AM05 run on Pb2ZnSSe2 (space group Imm2) finished: ΔE_f = -0.52 eV/atom
r2SCAN+SOC run on Pb2Sn2HgTe5 (space group Cm) finished: ΔE_f = -0.29 eV/atom